r2SCAN run on Pd₅AuAl₃ [P6₃/mcm, hexagonal] finished: DOS(E_F) (with SOC) = 0.32 per eV per atom
r2SCAN run on V₃Mo₃Sn₂ [R32, rhombohedral] finished: DOS(E_F) (with SOC) = 0.46 per eV per atom